compound & space group & case & functional & remark & result \\
\hline
hydrolytic cleavage of the tin–oxygen bond of the SnO2 model compound Sn(OH)3-OSn(OH)3 by H3O⁺ in aqueous acid & - & explicit solvation by 6 extra waters, 1 molar etchant, hydrolytic mechanism & PBE0-D3(BJ)/SMD//B3LYP-D4 & this method missed its lab check; the metal has fewer neighbors than in many solids, so may react far more easily than its film; the metal may hold too few waters; ωB97M-V's barriers on metals are below measured ones; forms with a further bridge, which can be much lower, were left out & free energy of activation ΔG_act (25 °C, max. rise from reactants or any prior minimum) 38.3 kJ mol⁻¹; log10 of the reaction rate per bond in 1/s from the Eyring equation at 25 °C with 1 M etchant 6.1 \\
alpha-Al2O3 & R-3c & W on Al's site & r2SCAN & this charge state isn't settled & QTAIM charge of the W atom with the defect in the -4 charge state -0.57 e \\
β-Si3N4(0001) with 6.0 NH2 and 6.0 NH per nm² & - & band of the N-H stretch of hydrogen-bonded NH2 bonded to two Si (2 modes per cell) at the reacting site after the step N-MoF5* + N2H4 → N-MoF4(NHNH2)* + HF (earlier: MoF6 binds at N-H and loses F as HF; one surface proton had also moved), 1.5 nm² cell & rev-vdW-DF2 & not checked against measurements; the product may have lower forms & infrared band strength per cell for out-of-plane polarisation 150 km/mol \\
Ti-for-W substitution at the (114)[1-10] symmetric tilt grain boundary in WSi2 with the C11b structure & - & preferred segregation site, areal solute density 1/0.82 nm⁻² & r2SCAN & - & nearest Si neighbor distance of the Ti solute 2.53 Å; nearest W neighbor distance of the Ti solute 2.98 Å; Bader charge of the titanium solute 1.28 e; Voronoi polyhedral volume of the Ti solute atom 14.4 Å3 \\
Ga2O3 (bulk) & C2/m & etch reaction 1/2 Ga2O3(s) + 3 CH3COOH(g) → Ga(CH3COO)3(g) + 1.5 H2O(g) & ωB97M-V//r²SCAN+rVV10 & only r2SCAN+rVV10 has a lab check's verdict & overall reaction energy per atom removed 0.42 eV \\
the gas-phase dissociative electron attachment e⁻ + GeMe3(SiMe3) → GeMe3⁻ + SiMe3 & - & - & B2GP-PLYP-D3(BJ)//ωB97X-D3(BJ) & not checked against measurements & thermodynamic threshold energy at 0 K 2.12 eV \\
Σ17 (410) symmetric tilt CSL boundary about the [001] axis in fcc Ir & - & - & PBEsol & the same calculation in r2SCAN missed its lab check & GB energy 2.175 J/m² \\
Cu (copper) & No. 225 & Au_Cu at the unstable stacking fault along the 1/6[11-2] slip path on (111) & r2SCAN & not checked against measurements & segregation energy at the site closest to the fault plane (negative = bound) -0.068 eV; Δγ per 1% of sites (dilute random solution estimate) -2.7 mJ/m² \\
the gas-phase reaction AsH2(OiPr) → AsH + iPrOH & - & - & transition-state theory on PBE0-D3(BJ) & not checked against measurements; the products need a change of spin & log10 k∞ (s⁻¹) at 200 °C -9.2; log10 k∞ (s⁻¹) at 300 °C -5.3; log10 k∞ (s⁻¹) at 400 °C -2.5 \\
amorphous mixed oxide of indium, gallium and zinc in the atomic proportions 3:2:1 & - & O atom (bonded to 1 In, 1 Ga and 1 Zn; 3.77 Å from the defect) at an O vacancy holding one H (charge +1; as H on metal; the missing O was bonded to 2 In and 1 Zn; nearest metals In at 1.9 Å, Zn at 2.3 Å, In at 2.6 Å, Ga at 2.9 Å and Ga at 3.3 Å) & HSE06 on r²SCAN geometries & such values missed their lab check; a learned potential made the glass; includes a lasting rearrangement of the glass & ¹⁷O QCC (C_Q) -3.85 MHz \\
Ti(CH3)Cp adsorbed on Al-terminated Al3Ti(110) & - & - & r²SCAN+rVV10//rev-vdW-DF2 & the same calculation in rev-vdW-DF2 missed its lab check & E_f [reference phases: Ti(s), CH4(g), H2(g)] 5.17 eV \\
SiH2CH2CHCH2_ads → SiHCH2CHCH2_ads + H_ads on silicon-terminated CoSi2(111) & - & - & harmonic transition-state theory on r²SCAN+rVV10//rev-vdW-DF2 & the same calculation in rev-vdW-DF2 missed its lab check on barriers & log10(k_1/s⁻¹), forward step, T = 200 °C 10.0; log10(k_1/s⁻¹), forward step, T = 300 °C 10.5; log10(k_1/s⁻¹), forward step, T = 400 °C 10.9; log10 of the reverse rate constant in s⁻¹ at 300 °C, per site at unit coverages 7.6 \\
AlN(0001) with 0.75 ML NH2 + 0.25 ML NH3 on the surface Al atoms & - & reaction N-H* + HfCp(NMe2)3 → N-Hf(NMe2)3* + CpH (HfCp(NMe2)3 = (cyclopentadienyl)tris(dimethylamido)hafnium), A = 1.00 nm² per cell & HSE06-D3(BJ)//r²SCAN+rVV10 & not checked against measurements; the polar slab has an unscreened field & overall reaction energy, separated reactants to separated products (annealed surface) 0.37 eV \\
gas-phase ion-pair formation e⁻ + GeMe3(CH2Ph) → GeMe2(CH2Ph)⁺ + CH3⁻ + e⁻ & - & - & r²SCAN-D4//ωB97X-D3(BJ) & not checked against measurements & thermodynamic threshold energy at 0 K 9.30 eV \\
Co_4 on Si(111) terminated with 1 ML CH3, counted as one CH3 per top Si atom & - & lowest-energy geometry found, no chemical reaction with the support & rev-vdW-DF2 & the same calculation in r2SCAN+rVV10 missed its lab check; an atom lies within the surface; may include a change of the surface itself; includes the cost of raising sunken adatoms to the surface; rests on an intact structure that is metastable against reacting with the surface; the flat form isn't level & E_b/n relative to isolated adatoms (positive = attractive) -0.05 eV; detachment energy of one atom to an isolated adatom -0.60 eV \\
clean Si(001)-(2×1) surface & - & reaction SiH4(g) → SiH3* + H* (dissociative adsorption; SiH3 goes to the Si atom and H to the Ga atom) at the two atoms of one dimer (bare Si and bare Ga), A = 2.36 nm² per surface cell & HSE06-D3(BJ)//r²SCAN+rVV10 & not checked against measurements & E_ads of the unreacted molecule (negative = bound) -0.57 eV; E(product) − E(separated reactants) -1.40 eV \\
amorphous mixed oxide of indium, gallium and zinc in the atomic proportions 4:2:3 & - & O atom (bonded to 1 In and 3 Zn; 3.28 Å from the defect) at an O vacancy holding one H (charge +1; as H on metal; the missing O was bonded to 1 In, 1 Ga and 1 Zn; nearest metals Ga at 1.9 Å, Zn at 2.3 Å, In at 2.6 Å, Zn at 3.0 Å and In at 3.5 Å) & LAK on r²SCAN geometries & such values missed their lab check; a learned potential made the glass & ¹⁷O QCC (C_Q) 0.92 MHz \\
B2 ruthenium monoaluminide & No. 221 & Be-for-Al substitution & RPBE & not checked against measurements & Ω_rel -4.8 Å3; dE_f/dε for biaxial strain in the (001) plane, tension positive 62 meV/%; strain coefficient of the formation energy for uniaxial stress along [100], tension positive 21 meV/% \\
α-quartz silicon(IV) oxide & - & complex of a N-for-O substitution and the H interstitial, charge +1, spin 1/2, about C1 symmetry, nucleus: Si with 3 O at 1.58 to 1.59 Å and 1 N at 1.80 Å, 1.8 Å from the atom with the most spin, mean of 2 alike & r²SCAN on HSE06 geometries & - & spin density integrated over the atom's Voronoi cell -0.009 electrons \\
GaP (gallium monophosphide) & - & B-for-Ga substitution & DD-RSH-CAM & - & minimum B–P interatomic distance in charge state 0 2.08 Å; B off-site displacement, q = 0 0.03 Å \\
amorphous mixed oxide of indium, gallium and zinc in the atomic proportions 1:1:2 & - & O atom (bonded to 3 In and 1 Zn at 1.97 to 2.22 Å), sample 4, generated by quenching, no defect introduced & r²SCAN with semicore states & such values missed their lab check; a learned potential made the glass & ¹⁷O QCC (C_Q) -2.96 MHz \\
third activated complex formed as NH3 breaks the Si–N bond of Si(NH2)2(OH)-NHSiH3 (a cluster mimicking silicon nitride) in aqueous solution & - & 3 further explicit waters, etchant at 1 mol/L, associative path; at this point: H transfer & ωB97M-V/SMD//B3LYP-D4 & - & Wiberg bond index of the Si–N bond to the leaving group 0.40; intrinsic atomic orbital (IAO) charge on the Si center 1.72 e; intrinsic atomic orbital (IAO) charge of the departing nitrogen -0.94 e \\
the aqueous cleavage of the Si-O bond of Si(OH)3-OAs(OH)2 (a cluster model of arsenic-doped oxide) by OH⁻ & - & 3 further explicit waters, etchant at 1 mol/L, associative path & LC-ωPBE-D3(BJ)/SMD//B3LYP-D4 & this method missed its lab check & Gibbs free energy of the reactant complex relative to the separated reactants at 25 °C -12.5 kJ mol⁻¹; free energy of TS1 (Si–O formation with H transfer) relative to the isolated reactants at 25 °C 26.1 kJ mol⁻¹; ΔG(INT) vs. separated reactants (adduct, 25 °C) 11.6 kJ mol⁻¹; relative free energy of TS2 at 25 °C (Si-O cleavage, separated reactants taken as zero) 25.4 kJ mol⁻¹; relative free energy of the product complex (PC) at 25 °C, with the sum of the isolated reactants set to zero -4.3 kJ mol⁻¹ \\
In-atom interstitial in amorphous SiCN:H film material with hydrogen concentration of 39 at.% & - & q = +3, midgap Fermi level, mean over the most stable site in each supercell & HSE06 on r²SCAN geometries & not checked against measurements; the glass is a bond-switching model & solution energy (atomic In reference) 4.02 eV \\
Pca2₁ ZrO2 with Ce on 6.25% of cation sites, the dopants filling neighbouring cation planes one after another along b & - & Zr30Ce2O64 cell at zero stress, coherent polarization reversal along the Pbcm pathway, O ions moving across the cation planes & HSE06 on r²SCAN+rVV10 geometries & not checked against measurements & transition-state energy for polarization switching, relative to the initial polar state 165.3 meV per formula unit \\
surface dissociation step PH2* + * → PH* + H* on Ni/Si-terminated NiSi(111) & - & - & rev-vdW-DF2 & this method missed its lab check; the surface itself rearranges & energy barrier for the surface reaction from the adsorbed initial state 0.27 eV \\
Si4O5N2 glass & - & reaction Si-O + HF → Si-F + H-O of one molecule with one Si-O bond, at one 1.65 Å bond picked for a low product, with the attacked Si bonded to 2 O and 2 N, and the leaving O to 2 Si at an angle of 91° to the bond, in the product & r²SCAN+rVV10 & a learned potential made the glass; the attacked bond doesn't fully break & Si(attacked)–O(leaving) distance 2.05 Å; Si···F separation of the attacked centre and the guest molecule's F 1.61 Å; d(F_molecule–H_transferred) 3.16 Å; O···H distance (leaving atom to transferred atom) 0.97 Å \\
gas-phase dissociation Si(OMe)⁺ → Si + OCH3⁺ (rearranged) & - & - & ωB97M-V//ωB97X-D3(BJ) & not checked against measurements & ΔE_diss(0 K) 5.69 eV \\
anatase titanium(IV) oxide & No. 141 & N interstitial & r²SCAN with HSE06 band edges & a lower state may be missing; such peaks were too low in GaN & peak emission energy E_em for hole capture at charge -1 (if radiative) 0.90 eV \\
product complex (PC) for the ligand exchange MoO2Cl2(g) + AlH3(g) → MoH(O)2Cl(g) + AlH2Cl(g) & - & calculated as a singlet & ωB97X-D3(BJ) & - & Mo–Cl distance (bond broken in the reaction) 2.46 Å; Mayer bond order of the Mo–Cl bond broken in the reaction 0.69; Al–H distance (bond broken in the reaction) 3.93 Å; Mayer bond order of the Al–H bond broken in the reaction 0.00; Mo–H distance (bond formed in the reaction) 1.68 Å; Mayer bond order (MBO) of the Mo–H bond created during the reaction 0.93 \\
amorphous mixed oxide of indium, gallium and zinc in the atomic proportions 1:3:2 & - & Zn atom (bonded to 4 O; 2.91 Å from the defect) at interstitial H (charge +1; as a hydroxyl; nearest metals Zn at 2.4 Å, In at 2.5 Å, In at 2.8 Å, Ga at 2.9 Å and Zn at 2.9 Å) & r2SCAN & such values missed their lab check; a learned potential made the glass & ⁶⁷Zn NMR quadrupolar coupling parameter C_Q 18.9 MHz; EFG tensor asymmetry 0.46 \\
gas-phase ion-pair formation e⁻ + SiMe2(NMe2)2 → SiMe(NMe2)2⁺ + CH3⁻ + e⁻ & - & - & CCSD(T)//ωB97X-D3(BJ) & not checked against measurements & thermodynamic threshold energy at 0 K 8.95 eV \\